First-principles data

We ran PBE on ordered Ta0.5Nb0.5C (Pm) and found that its E_f is -0.16 eV per atom.

When the (110) facet of BaSi2 (I4_1/amd) (8.3 Å film) is calculated with revPBE, the E_vac − EF is 3.02 eV.